Q: What does rev-vdW-DF2 give for a parallel bilayer of WSi2N4 in AbBcBbA AbBcBbA stacking (under a vertical pressure of 8 GPa, sites lettered from the bottom, anions in capitals) (remark: not checked against measurements)?
A: The energy (enthalpy) relative to AbBcBbA BcCaCcB stacking is 215.18 meV per unit cell and the interlayer spacing between the facing atomic planes is 2.987 Å.

Task: estimate the LDA result for a parallel bilayer of MoSi2N4 in AbBcBbA AbBcBbA stacking (under 4 GPa of vertical compressive stress, atomic planes lettered upward, capitals mark anions) (remark: not checked against measurements).
Answer: energy (enthalpy) relative to AbBcBbA BcCaCcB stacking 130.04 meV per unit cell and interlayer spacing between the facing atomic planes 3.133 Å